Task: estimate the PBE+D3 result for trigonal In3GaSb4 (No. 156).
Answer: N(E) within ~0.4 eV of EF 0.048 states/eV per atom

Task: estimate the PBE result for orthorhombic MoReS4 (No. 51).
Answer: N(E) within ~0.4 eV of EF 0.416 states/eV per atom

Task: estimate the r2SCAN+SOC result for the V_Te× defect (next to 3 Nb) in hexagonal NbMoTe4 (No. 187) (24-atom cell).
Answer: N(E) within ~0.4 eV of EF 0.264 states/eV per atom

Task: estimate the r2SCAN result for HfNbW2O8 (Pmmm).
Answer: N(E) within ~0.4 eV of EF 0.482 states/eV per atom

Q: What does PBE give for the Ti_Te× defect in tetragonal Ti5Te4 (No. 87) (27-atom cell)?
A: The N(E) within ~0.4 eV of EF is 0.970 states/eV per atom.

Q: What does PBE+rVV10L give for monoclinic HfTiNb2O8 (No. 8) (remark: doubtful)?
A: The N(E) within ~0.4 eV of EF is 0.206 states/eV per atom.

Q: What does GFN1-xTB (tight binding) give for monoclinic GeCSi6 (No. 6)?
A: The N(E) within ~0.4 eV of EF is 0.126 states/eV per atom and the ΔE_mix vs. P2/m GeSi3 and P2/m CSi3 is 13.90 meV/atom.

Task: estimate the r2SCAN result for LiMg6MnO8 (P4/mmm).
Answer: N(E) within ~0.4 eV of EF 0.032 states/eV per atom, spin polarization near the Fermi level 99.88 % and maximum atom-resolved spin moment 3.316 Bohr magnetons

Task: estimate the PBEsol result for Hf substituting for W in Ta2W2CN3 (Cmm2) (1 in 8).
Answer: N(E) within ~0.4 eV of EF 0.132 states/eV per atom

Task: estimate the LDA result for a neutral W vacancy in NbWAlC (P-6m2) (32-atom cell).
Answer: N(E) within ~0.4 eV of EF 0.372 states/eV per atom

Q: What does r2SCAN give for HfTiGeSi3 (C2)?
A: The N(E) within ~0.4 eV of EF is 0.317 states/eV per atom.

Task: estimate the PBEsol result for the Pb_As defect in tetragonal barium manganese arsenide (No. 139) (1 in 10) (remark: not the ground state).
Answer: N(E) within ~0.4 eV of EF 0.777 states/eV per atom, spin polarization near the Fermi level -15.93 %, net spin magnetisation per cell 21.23 Bohr magnetons and maximum atom-resolved spin moment 2.343 Bohr magnetons

Q: What does LDA give for the Bi_Se defect (next to 3 Mo) in trigonal TaMoS2Se2 (No. 156) (1 in 8)?
A: The N(E) within ~0.4 eV of EF is 0.493 states/eV per atom.

Q: What does PBE give for the Sb_Si defect in tetragonal trinickel silicide (No. 123) (under +2% of biaxial strain in the (001) plane, 25% Sb) (remark: doubtful: the average over energy may be far from the value at the Fermi level itself, and can even change the other way)?
A: The N(E) within ~0.4 eV of EF is 0.542 states/eV per atom.

Task: estimate the PBEsol result for anti-CdI2-type silver subfluoride.
Answer: N(E) within ~0.4 eV of EF 0.116 states/eV per atom

Q: What does PBEsol give for the Pt_Co defect in cubic MoCo2 (No. 227) (1 in 16)?
A: The N(E) within ~0.4 eV of EF is 1.566 states/eV per atom, the spin polarization near the Fermi level is -13.76 % and the maximum atom-resolved spin moment is 0.507 Bohr magnetons.